Calculated properties

cubic Ti3Rh [Pm-3n], lattice fixed to that of Ti3Au | GGA-PBEsol | average DOS within approximately ±0.2 eV of the Fermi level: 1.542 states/eV per atom
trigonal SrHfV2O8 [P-3m1] | r2SCAN0 | cell volume per atom: 15.3 A^3/atom
Ga5As4Sb [R3m] | GGA-PBEsol | formation energy per atom: -0.25 eV per atom
orthorhombic RuSi [Immm] | WC | average DOS within approximately ±0.2 eV of the Fermi level: 0.413 states/eV per atom | ⟨v_F⟩: 4.399 10⁵ m/s
YSc2In3Te4S2 [C2] | GGA-PBEsol | formation energy per atom: -1.03 eV per atom
rhombohedral Sc3In3ZrSe8 [R-3m] | HSEsol | calculated E_g: 0.42 eV
PdP2O6 [Pmna] | r²SCAN (remark: without LO-TO splitting) | maximum zone-center phonon frequency (no LO-TO splitting): 1200 1/cm
tetragonal Ti2ZnNi3Al2 [P-4m2] | GGA-PBEsol | average DOS within approximately ±0.2 eV of the Fermi level: 0.561 states/eV per atom | modulus of rigidity (Hill average): 65.99 GPa | VRH-averaged elastic modulus E: 174.5 GPa | elastic constant C11: 280.3 GPa | elastic constant C12: 73.38 GPa | elastic constant C13: 138.6 GPa